Formula	Space group	System	Method	Remark	Result
α-cristobalite SiO$_{2}$(101) slab with 4.9 surface F per nm² plus 2 F in place of each of 1.2 O per nm²	-	1.63 nm² surface cell	r2SCAN+rVV10	-	mean Bader charge (added F bonded to 1 Si) -0.86 e; mean F-Si bond length (added F bonded to 1 Si) 1.574 Å
Fe	Im-3m	1/2⟨111⟩ edge dislocation, Burgers vector 1/2⟨111⟩, line along ⟨112⟩, glide plane (110), dipole array with cores 22 Å apart	r2SCAN on RPBE geometries	not checked against measurements	line energy (core and elastic parts) 1.003 eV/Å